Computed values

FeAcSrO<sub>4</sub> in I4mm, no. 107, Zn incorporated on the Fe sublattice, substituted fraction x = 1/5 | r²SCAN | D(E) averaged from about 0.4 eV below to about 0.4 eV above E<sub>F</sub> 0.052 states/eV per atom | spin polarization ratio near the Fermi energy 57.23 % | net spin magnetisation per cell 19 μB | maximum spin magnetic moment on a single atom 3.768 μB
Nb<sub>2</sub>Ta<sub>4</sub>C<sub>3</sub> in P31m, no. 157, neutral Ta monovacancy (site 1 of 2), 27-atom supercell | HSE06 | D(E) averaged from about 0.4 eV below to about 0.4 eV above E<sub>F</sub> 0.337 states/eV per atom
Al<sub>3</sub>Pd<sub>2</sub>IrY<sub>3</sub> in P31m, no. 157, Au incorporated on the Pd sublattice, substituted fraction x = 1/6 | r²SCAN (remark: doubtful: the average over energy may be far from the value at the Fermi level itself, and can even change the other way) | D(E) averaged from about 0.4 eV below to about 0.4 eV above E<sub>F</sub> 0.649 states/eV per atom
Fe<sub>2</sub>LuSi<sub>2</sub> in I4/mmm, no. 139 | HSE06 | D(E) averaged from about 0.4 eV below to about 0.4 eV above E<sub>F</sub> 0.534 states/eV per atom
TaNbCo2Cu2 in Cm | vdW-DF3-opt1 | D(E) averaged from about 0.4 eV below to about 0.4 eV above E<sub>F</sub> 1.230 states/eV per atom
VNi5In in P4/mmm, neutral Ni vacancy (12-fold site), 28-atom cell | SOGGA11 | D(E) averaged from about 0.4 eV below to about 0.4 eV above E<sub>F</sub> 0.730 states/eV per atom
Zn<sub>3</sub>Cu<sub>2</sub>AuHf<sub>3</sub> in P31m, no. 157, neutral Zn monovacancy, 27-atom supercell | PBEsol | D(E) averaged from about 0.4 eV below to about 0.4 eV above E<sub>F</sub> 0.684 states/eV per atom
Mg<sub>5</sub>Sr<sub>2</sub>Si<sub>3</sub> in P4mm, no. 99, neutral H at an interstitial site, 30-atom supercell | r²SCAN+D3(BJ)-ATM | D(E) averaged from about 0.4 eV below to about 0.4 eV above E<sub>F</sub> 0.229 states/eV per atom
Nb4V2CN5 in P3m1, neutral O interstitial, 48-atom cell | SOGGA | D(E) averaged from about 0.4 eV below to about 0.4 eV above E<sub>F</sub> 0.354 states/eV per atom
TiPd5Si in P4/mmm, neutral Pd vacancy (11-fold site), 28-atom cell | MS2 | D(E) averaged from about 0.4 eV below to about 0.4 eV above E<sub>F</sub> 0.526 states/eV per atom
GeSi<sub>2</sub>C<sub>2</sub>Sn in P6<sub>3</sub>mc, no. 186 | LDA | D(E) averaged from about 0.4 eV below to about 0.4 eV above E<sub>F</sub> 0.144 states/eV per atom
alpha-MoB<sub>2</sub> in P6/mmm, no. 191, Zr incorporated on the Mo sublattice, substituted fraction x = 1/18 | mTASK | D(E) averaged from about 0.4 eV below to about 0.4 eV above E<sub>F</sub> 0.427 states/eV per atom
In<sub>3</sub>AuCo in P3m1, no. 156 | BLYP | D(E) averaged from about 0.4 eV below to about 0.4 eV above E<sub>F</sub> 0.416 states/eV per atom
MoSi2-type AlAu<sub>2</sub>, Cu incorporated on the Al sublattice, substituted fraction x = 1/9 | AM05 | D(E) averaged from about 0.4 eV below to about 0.4 eV above E<sub>F</sub> 0.248 states/eV per atom
Ag<sub>2</sub>Co<sub>3</sub> in P3m1, no. 156 | SCAN+rVV10 | D(E) averaged from about 0.4 eV below to about 0.4 eV above E<sub>F</sub> 0.688 states/eV per atom | spin polarization ratio near the Fermi energy -61.81 % | maximum spin magnetic moment on a single atom 2.029 μB
ordered CoGe<sub>0.625</sub>Si<sub>0.375</sub> in R3, no. 146 | HSE06 | D(E) averaged from about 0.4 eV below to about 0.4 eV above E<sub>F</sub> 0.308 states/eV per atom
Co<sub>7</sub>FeTi<sub>8</sub> in Fd-3m, no. 227, well-separated dopants | PBEsol | D(E) averaged from about 0.4 eV below to about 0.4 eV above E<sub>F</sub> 1.020 states/eV per atom | spin polarization ratio near the Fermi energy 17.44 % | net spin magnetisation per cell 11.12 μB | maximum spin magnetic moment on a single atom 0.894 μB | binding energy E<sub>b</sub> of the defect pair (negative for attraction) 0.022 eV
eta-Fe<sub>5</sub>Si<sub>3</sub>, Ga incorporated on the Fe sublattice (15-fold site), substituted fraction x = 1/20 | SCAN+rVV10 | D(E) averaged from about 0.4 eV below to about 0.4 eV above E<sub>F</sub> 0.614 states/eV per atom | spin polarization ratio near the Fermi energy -53.88 % | maximum spin magnetic moment on a single atom 2.293 μB
AgPt<sub>3</sub>Y<sub>2</sub>Ge<sub>4</sub> in P-4m2, no. 115, neutral Pt monovacancy (4-fold site), 30-atom supercell | rMS-RPBEl | D(E) averaged from about 0.4 eV below to about 0.4 eV above E<sub>F</sub> 0.399 states/eV per atom
BiCoLa<sub>2</sub>Ca in P4/mmm, no. 123, neutral La monovacancy, 30-atom supercell | PBEsol | D(E) averaged from about 0.4 eV below to about 0.4 eV above E<sub>F</sub> 0.605 states/eV per atom
VMoS<sub>3</sub>Se in Pmm2, no. 25, neutral S monovacancy (site 2 of 3), 24-atom supercell | LDA | D(E) averaged from about 0.4 eV below to about 0.4 eV above E<sub>F</sub> 0.500 states/eV per atom
V12Al3Ge in Pmmm, Ga substituting for Al (site 2 of 2), 1 in 6 | optB88-vdW | D(E) averaged from about 0.4 eV below to about 0.4 eV above E<sub>F</sub> 1.363 states/eV per atom
La2RuNi3Si4 in P-4m2 | PBEsol | D(E) averaged from about 0.4 eV below to about 0.4 eV above E<sub>F</sub> 0.505 states/eV per atom
LaBaTe<sub>2</sub> in R3m, no. 160, neutral interstitial Ba, 28-atom supercell | PBEsol | D(E) averaged from about 0.4 eV below to about 0.4 eV above E<sub>F</sub> 0.554 states/eV per atom
GaZr<sub>2</sub>N in P6<sub>3</sub>/mmc, no. 194, Nb incorporated on the Zr sublattice, substituted fraction x = 1/16 | PBEsol | D(E) averaged from about 0.4 eV below to about 0.4 eV above E<sub>F</sub> 0.372 states/eV per atom
Nb<sub>6</sub>Sc<sub>4</sub>Ge<sub>5</sub>As in Cm, no. 8, pair in the close arrangement | SG4 | D(E) averaged from about 0.4 eV below to about 0.4 eV above E<sub>F</sub> 0.544 states/eV per atom
2H-TaSe2 in P63/mmc, N substituting for Se, 1 in 16 | OFR2 (remark: doubtful: the cells may differ in a second way, such as a distortion that only some of them made, so their differences needn't come from the stated change) | D(E) averaged from about 0.4 eV below to about 0.4 eV above E<sub>F</sub> 0.607 states/eV per atom
MoTaN in P4/nmm, no. 129, Li incorporated on the Mo sublattice, substituted fraction x = 1/8 | PBEsol | D(E) averaged from about 0.4 eV below to about 0.4 eV above E<sub>F</sub> 0.359 states/eV per atom
AuLaGe in P6<sub>3</sub>/mmc, no. 194 | BEEF-vdW | D(E) averaged from about 0.4 eV below to about 0.4 eV above E<sub>F</sub> 0.557 states/eV per atom
Ag<sub>9</sub>Mg<sub>2</sub>Sr in C2/m, no. 12, Zn incorporated on the Ag sublattice (site 1 of 3), substituted fraction x = 1/27 | HSE06 | D(E) averaged from about 0.4 eV below to about 0.4 eV above E<sub>F</sub> 0.285 states/eV per atom
FeMnAl2 in P4/mmm, Zn substituting for Fe, 1 in 8 | GAM | D(E) averaged from about 0.4 eV below to about 0.4 eV above E<sub>F</sub> 0.938 states/eV per atom | spin polarization ratio near the Fermi energy -61.62 %
Pt3NiSe8 in R-3m, Cl substituting for Se (next to 3 Pt), 1 in 32 | OFR2 | D(E) averaged from about 0.4 eV below to about 0.4 eV above E<sub>F</sub> 0.279 states/eV per atom